First-principles data

BEEF-vdW run on Ni2Si2Yb [I4/mmm], neutral silicon vacancy (V_Si), simulation box of 25 atoms finished: density of states within about 0.4 eV of the Fermi level = 0.629 states/eV per atom
optB86b-vdW run on A15 SnTa3, antimony dopant on a tantalum site (Sb_Ta), 1 of 24 replaced finished: density of states within about 0.4 eV of the Fermi level = 0.804 states/eV per atom
DFT (LDA) run on CaPtSn [P31m] finished: density of states within about 0.4 eV of the Fermi level = 0.492 states/eV per atom
DFT-PBEsol run on Cu3In2Pd3 [Pmmm], cadmium dopant on a palladium site (Cd_Pd) (site 2 of 3), 1 of 12 replaced finished: density of states within about 0.4 eV of the Fermi level = 0.348 states/eV per atom
HISS run on S5Se3TaW3 [P1] finished: density of states within about 0.4 eV of the Fermi level = 0.174 states/eV per atom
DFT-PBEsol run on AuLaYZn [F-43m] finished: density of states within about 0.4 eV of the Fermi level = 0.940 states/eV per atom
DFT (LDA) run on S8SnTaW2, neutral sulfur vacancy (V_S) (next to 2 Sn and 1 W) in a sheet, simulation box of 36 atoms finished: density of states within about 0.4 eV of the Fermi level = 0.242 states/eV per atom
r2SCAN+SOC run on Pd9Y2Zr [P4/mmm], neutral yttrium interstitial (Y_i), simulation box of 24 atoms finished: density of states within about 0.4 eV of the Fermi level = 0.197 states/eV per atom